DFT results

According to r2SCAN+rVV10, the band of the umbrella of CH3 bonded to C (one mode per cell) at the reacting site after the step EtSH → SEt* + H* (EtSH dissociates at a bond to H) on bare molybdenum (110) substrate (supercell cross-section 1.1 nm²) (remark: not checked against measurements; the product may have lower forms) has an infrared intensity (per cell, field normal to the surface) of 0.1 km/mol.

At the DD-r2SCAN + one-dimensional multiphonon theory with HSE06 coupling level, the N_O defect in zircon (ZrSiO4) (total magnetic moment 1 μB for q = +2 and 0 μB for q = +1, metastable configuration at q = +1) (remark: one charge is never the lowest (negative U); the same atoms are lower as another defect; such values missed their lab check badly, and real capture can be far faster) shows a direct multiphonon capture cross-section at 300 K (hole capture at charge +1) of 7.3e-20 cm².

At the PBEsol + non-self-consistent spin-orbit coupling on rescaled r2SCAN geometries level, HfSi2 (Cmcm) (remark: not checked against measurements) shows a bulk ballistic conductance per area at 300 K (along [1-10]) of 0.253 ×10¹⁵ S/m².

At the HSE06 (relaxed in HSE06) level, oxygen vacancy in 2:1:2 amorphous In-Ga-Zn oxide (In:Ga:Zn cation ratio) (N = 161 atoms, sample 1) (remark: a learned potential made the glass; not checked against measurements; the RPA puts such levels lower in energy) shows a transition level below conduction band (+2/0, between each charge's most stable site) of -0.59 eV.

At the rev-vdW-DF2//r2SCAN+rVV10 level, the reaction Fe(hfac)3* + 3 H* (on O) → Fe vacancy holding 3 H + Fe(hfac)3(g) at a top Fe atom (originally bonded to 5 O) on Fe2O3(01-12) (α phase, bare surface) (1.35 nm^2 surface supercell) (remark: not checked against measurements; a state may be metastable; another spin state is close in energy; crowded by its periodic images) shows a desorption energy of the etch product of 2.42 eV.

According to LAK on r2SCAN geometries, an In atom (bonded to 4 O; to 5 O without the defect; 2.49 Å from the defect) at an O vacancy with one H 2.5 Å away (charge -1; as H on metal; the missing O was bonded to 3 In; the metals nearest to the vacant site are In at 1.7 Å, In at 2.0 Å, In at 2.5 Å, In at 3.3 Å and In at 4.0 Å) in In2O3 with an amorphous structure (remark: such values missed their lab check, which had only other elements; a learned potential made the glass; it may ionize in a larger cell; metals trap two of the electrons, and in HSE06 such forms are almost never as stable as charge +1) has a quadrupole coupling C_Q of ¹¹⁵In of 268 MHz.

According to RPBE//rev-vdW-DF2, the dissociation of adsorbed CH2 into adsorbed CH and H on the Si/Ti-terminated Ti5Si3(0001) surface (remark: not checked against measurements; the program warned about an electronic state) has a reaction energy (each species adsorbed separately) of -1.00 eV.

At the rev-vdW-DF2 level, an ordered monolayer of the alcohol C10H5F17O (R-OH → RO* + H*, R = 1H,1H,2H,2H-perfluorodecyl, H* on a surface anion) on bare tetragonal SrTiO3(001), SrO-ended (2.2 molecules per nm², 2 per cell) (remark: not checked against measurements) shows a reaction energy per molecule (from the uncoated surface and the gas, negative if favourable) of -2.13 eV and a reaction energy per area (from the uncoated surface and the gas, negative if favourable) of -4.7 eV/nm².

At the r2SCAN on r2SCAN+rVV10 geometries level, the reaction Si-O + H2 → Si-H + H-O of one molecule with one Si-O bond in amorphous Hf2Si2O5N2 (at one 1.64 Å bond picked for a low transition state, with the attacked Si bonded to 3 O and 1 N, and the leaving O to 1 Si and 2 Hf at angles of 90° and 138° to the bond) (remark: not checked against measurements; a learned potential made the glass; the search is unsure in glasses with a metal) shows an energy of the molecule beside the bond before it reacts (relative to the free gas and the empty glass) of 0.12 eV.

According to LAK on r2SCAN geometries, an O atom (of a hydroxyl; neighbours Ga at 1.91 Å (which has 3 O), Zn at 1.98 Å (4 O); H at 0.966 Å; 0.97 Å from the defect) at interstitial H (charge -1; as a hydroxyl; nearest metals Zn at 2.3 Å, Ga at 2.5 Å, Ga at 3.1 Å, Zn at 3.4 Å and Ga at 3.4 Å) in amorphous GaZnO_x (Ga/Zn = 2/1) (remark: such values missed their lab check; a learned potential made the glass; metals trap two of the electrons; the sign means little, as η is near 1) has a quadrupole coupling C_Q of ¹⁷O of -6.91 MHz and a field-gradient asymmetry η of 0.86.

According to r2SCAN on r2SCAN+rVV10 geometries, a Ti atom (in Cl3Ti; bonded to 3 Cl, and to N and Ti of the surface) of the adsorbed product of the step TiCl4 → TiCl3* + Cl* on bare TiN(100) surface (adsorption density 0.86 nm⁻²) (remark: not fully relaxed in its magnetic state; the product may have lower forms; may include a change of magnetic state) has a Bader charge of Ti (with the core hole, counting its charge) of 1.30 e, a local spin moment of Ti (with the core hole) of 2.17 μB and an adsorbate's gain of Bader electrons with the core hole (which overstates the charge transfer) of 1.33.

According to DFT (PBEsol), a SrTiO3/CaTiO3 superlattice (perovskite structure, (001) orientation) (period of 1 and 3 cation planes, no applied stress, Pmc21, pseudocubic lattice vectors with a ≤ b) (remark: the same calculation in PBEsol on the r2SCAN+rVV10 structure missed its lab check) has an optical permittivity along a of 6.19, an optical permittivity along b of 6.19 and an optical permittivity along c of 6.23.

At the r2SCAN+rVV10 level, the etch step (*Si)2(*SiCl)SiCl + Cl(g) → (*Si)(*SiCl)SiCl2 + *Si (Cl• breaking the Si-Si back bond; doped with P; P in place of a subsurface Si, two bonds from the site) on Si(100)-(2×1), with one Cl on each dimer atom (1.18 nm² cell) (remark: not checked against measurements; the radical is already chemically bound; without the halogen atom's spin-orbit coupling) shows an adsorption energy before reaction (negative if bound) of -2.59 eV.

According to r2SCAN + transition-state theory with a kT/h prefactor, a Si dangling bond (backed by three Si, a model of the Pb1 centre) near the interface of SiO2/Si(001) (model 2) (1.1 Å into the Si from interface 2, total charge +1, reaction: Si-H → H in one of that atom's back bonds) (remark: one path at one site in one model; the same calculation in HSE06 missed its lab check) has a log10 of the zero-point-corrected reverse rate per second (at 125 °C) of 8.7 and a log10 of the zero-point-corrected reverse rate per second (at 400 °C) of 10.7.

According to HSE06 on r2SCAN geometries, Si-substituted BP (F-43m, 1.56% Si occupancy on the P site, 6.7×10²⁰ cm⁻³) (periodic neutral impurities, r2SCAN lattice of the undoped host, spin-orbit coupling neglected) (remark: not checked against measurements) has a dopant scattering potential for holes (rms matrix element times cell volume, between states 0.60 Å⁻¹ apart and 0.33 eV from the band edge) of 32 eV Å³.

At the PBE0-D3(BJ)/SMD//B3LYP-D4 level, the aqueous oxidation of the Si-Si bond of SiF-Si across the dimer of a nine-atom cage cut from Si(100) and capped with H (a cluster model of silicon) by HO2⁻ (3 further explicit waters, etchant at 1 mol/L, multistep oxidation) (remark: this method missed its lab check) shows a Gibbs energy of the intermediate relative to the separated reactants (adduct, 25 °C) of -13.5 kJ/mol and a Gibbs energy of the second transition state relative to the separated reactants (Si-O forms, Si-Si breaks, O-O breaks and H transfer, 25 °C) of -1.5 kJ/mol.

At the DFT (r2SCAN) level, lanthanum and silicon co-doped monoclinic HfO2 (P21/c) on 12.5% and 6.25% of cation sites respectively, with 3.12% of O sites vacant for charge compensation (fully relaxed, single Hf26La4Si2O62 SQS) (remark: not checked against measurements; a more distorted form of the stress-free monoclinic phase is lower) shows a shortest edge of the pseudocubic cell of 5.190 Å, a middle edge of the pseudocubic cell of 5.206 Å and a longest edge of the pseudocubic cell of 5.384 Å.

At the PW6B95-D3(BJ)//ωB97X-D3(BJ) level, the gas-phase ligand exchange Ru(acac)2(CO)2 + SiH(CH3)3 → RuH(acac)(CO)2 + Si(CH3)3(OC(CH3)(CHC(CH3)(O))) (acac: acetylacetonate) (remark: not checked against measurements) shows a reaction enthalpy at 298 K of 5.3 kJ/mol.

At the rev-vdW-DF2 level, the band of the rock of CH3 bonded to N (mixed with the bend of NH bonded to C and Hf; the lower in wavenumber of 2 such; one mode per cell) at the reacting site after the step O-HfCl3* + MeNH2 → O-HfCl2(NHMe)* + HCl (earlier: HfCl4 binds at O-H and loses Cl as HCl) on α-cristobalite SiO2(101) with 4.9 single silanols per nm² (1.6 nm² cell) (remark: not checked against measurements; the product may have lower forms) shows an infrared intensity (per cell, field normal to the surface) of 51 km/mol.

According to HSE06-D3(BJ)//r2SCAN+rVV10, the reaction OH* + NH3 → NH2* + H2O (surface group's replacement) on hydroxylated h-La2O3(0001) with 10.0 OH/nm² (periodic surface cell, 1.20 nm²) (remark: not checked against measurements; a higher saddle may lie on the way; a lower path may exist; the path ends above the lowest product, and the step's own rise may be far lower; the product isn't quite the equation's; the saddle covers only a later part of the step) has an overall barrier (largest rise from any state to a later one, desorption included) of 2.15 eV.

At the HSE06 on r2SCAN geometries level, an O atom (bonded to 3 In at 2.05 to 2.11 Å) in amorphous InGaO_x (In/Ga = 2/1) (no defects, quench #3) (remark: such values missed their lab check; a learned potential made the glass) shows a quadrupole coupling C_Q of ¹⁷O of 5.08 MHz.

At the r2SCAN+rVV10 level, the etch step (*N)2Si(OH)2 + H2O(g) → (*N)Si(OH)3 + *NH (H2O breaking the Si-N back bond, with a neighbouring group of the surface as the proton's relay; once the site has reacted with 1 H2O) on β-Si3N4(10-10) (NH2: 4.5 nm⁻², NH: 4.5 nm⁻²) (supercell cross-section 1.32 nm²) (remark: not checked against measurements) shows an adsorption energy before reaction (negative if bound) of -0.66 eV, a reaction energy (from the separated reactants to the product) of -0.35 eV and a reaction energy (from the separated reactants to the product, at the best site found) of -0.57 eV.

According to HSE06 ΔSCF on r2SCAN+rVV10 geometries, a Cl atom (in Cl3Si; bonded to Si; Cl-Si 2.11 Å) of the adsorbed product of the step Si2Cl6 → SiCl3* + SiCl3* (SiCl3 = trichlorosilyl) on bare MgO(100) (coverage 0.71 per nm²) (remark: not checked against measurements; the product may have lower forms) has a core-level Cl 2p3/2 binding-energy shift (relative to Cl bonded to Si in gaseous Si2Cl6) of -3.49 eV.

At the DFT (r2SCAN) level, a Zn atom (neighbours O at 1.95, 1.96 and 2.00 Å; H at 1.58 Å; nearest metal Zn at 2.81 Å; 1.58 Å from the defect) at an O vacancy with one H 4.2 Å away (charge -1; as H on metal; the missing O was bonded to 4 Zn; the metals nearest to the vacant site are Zn at 1.5 Å, Zn at 1.7 Å, In at 2.1 Å, Zn at 2.7 Å and Zn at 3.3 Å) in amorphous indium gallium zinc oxide with an atomic ratio of In:Ga:Zn = 1:1:4 (remark: such values missed their lab check; a learned potential made the glass; it may ionize in a larger cell; metals trap two of the electrons, and in HSE06 such forms are almost never as stable as charge +1; the sign means little, as η is near 1) shows a quadrupole coupling C_Q of ⁶⁷Zn of 14.2 MHz and a field-gradient asymmetry η of 0.98.

According to rev-vdW-DF2//r2SCAN+rVV10, the reaction H(g) → H(surface) on clean Co(0001) surface after uptake of 6.3 H atoms/nm² (0.63 nm^2 surface supercell) (remark: r2SCAN+rVV10 missed its lab check) has a mean reaction energy (from zero up to this coverage) of -2.97 eV.

According to harmonic transition-state theory on RPBE//rev-vdW-DF2, the ε-TaN(10-11) surface reaction Ta(CH3)2(NH2)Cl2(ad) + H(ad) → Ta(CH3)(NH2)Cl2(ad) + CH4(ad) (N termination) (remark: a bond is so stretched that an adsorbate may be little more than its pieces; the barrier may be far too high, as the path may not begin at the reactant's lowest pose) has a log10 of the forward rate constant in s⁻¹ (200 °C, per site at unit coverages) of -0.1, a log10 of the forward rate constant in s⁻¹ (300 °C, per site at unit coverages) of 2.3 and a log10 of the forward rate constant in s⁻¹ (400 °C, per site at unit coverages) of 4.0.

According to optB86b-vdW, the bilayer with ZrSe2 below and SnSSe above, AbC CaB stacking, SnSSe layered Se-Sn-S from the bottom (stacking sequence read from the bottom up, capital letters denote anions, lattice-matched by strain) (remark: not checked against measurements; sensitive to the choice of valence shells) has an energy relative to AbC AbC stacking of 87.68 meV per unit cell and an interlayer spacing between the facing atomic planes of 3.636 Å.

According to harmonic transition-state theory on RPBE//rev-vdW-DF2, CH3CHCH2(ads) → CH2CHCH2(ads) + H(ads) on Si-terminated IrSi(011), axes b < a < c, at an Si precoverage of 15.3 nm⁻² (cell cross-section 1.57 nm^2) (remark: the barrier may be too high, as the path starts above the reactants' lowest state; the layer is metastable) has a log10 of the reaction probability per collision from the gas (300 °C) of -8.0.

At the RPBE at r2SCAN's lattice level, the (Be_Ga + Va_As) complex in zincblende gallium arsenide (charge +2, C3v symmetry, local vibrational mode: the 2nd highest of 2) shows a harmonic wavenumber (64-site cell, one k-point) of 295 cm-1.

At the rev-vdW-DF2 level, an ordered monolayer of the carboxylic acid C7HF5O2 (R-COOH → RCOO* + ½ H2, R = pentafluorophenyl) on adsorbate-free Ta(110) surface (remark: this kind of calculation missed its lab check; at one density or more, a carboxylate has bent over, and binds through its carbon too) shows a packing density with the lowest energy per molecule (out of 3.26, 3.72 and 4.35) of 3.26 molecules/nm².

According to transition-state theory with Eckart tunneling on PBE0-D3(BJ)//ωB97X-D3(BJ), the reaction of gaseous Ru(CH2CHCH2)2(cod) with SiH2Cl2 to give Ru(CH2CHCH2)(cod)Cl and SiH2ClCH2CHCH2 (cod: 1,5-cyclooctadiene) (remark: not checked against measurements; part of the path wasn't followed, so the barrier may be higher) has a log10 of the rate constant in cm³ molecule⁻¹ s⁻¹ (100 °C, high-pressure limit) of -33.3, a log10 of the rate constant in cm³ molecule⁻¹ s⁻¹ (200 °C, high-pressure limit) of -29.4, a log10 of the rate constant in cm³ molecule⁻¹ s⁻¹ (300 °C, high-pressure limit) of -26.9 and a log10 of the rate constant in cm³ molecule⁻¹ s⁻¹ (400 °C, high-pressure limit) of -25.1.

At the hybrid DFT (HSE06) level, the (Sc_Hf + Si_Hf) complex in monoclinic hafnium oxide (charge 0, spin 1/2, about C1 symmetry, nucleus: Hf with 7 O at 2.03 to 2.25 Å, 2.21 Å from the atom with the most spin) (remark: a lower, rearranged state exists; the isotropic part lacks core polarization) shows a principal ¹⁷⁷Hf hyperfine value (smallest in size) of -20.8 MHz, a principal ¹⁷⁷Hf hyperfine value (middle in size) of -22.1 MHz and a principal ¹⁷⁷Hf hyperfine value (largest in size) of -23.5 MHz.